Calculated properties

## As vacancy near the interface of Al2O3 on As-terminated In0.5Ga0.5As(001), 6.8 Å into the In0.5Ga0.5As from interface 1, the upper As-terminated (001) face of In0.5Ga0.5As against Al2O3, at a site bonded to 2 Ga + 2 In, Fermi level at the VBM of In0.5Ga0.5As, against grey As
r2SCAN results
remark: one site in one model; the defect moves or rebonds away from this site; not converged with the cell's size; not checked against measurements
formation energy (charge -3): 4.54 eV